Computed values

According to hybrid DFT (HSE06), substitutional Ga on the Zr site next to substitutional Ti on the Zr site in monoclinic ZrO2 (charge 0, spin 1/2, about C1 symmetry, nucleus: Zr with 7 O at 2.05 to 2.23 Å, 2.15 Å from the atom with the most spin) (remark: hardly checked against measurements for such a metal; a lower, rearranged state exists; the isotropic part lacks core polarization) has a ⁹¹Zr anisotropic hyperfine coupling constant b (A∥ = a + 2b) of 0.26 MHz.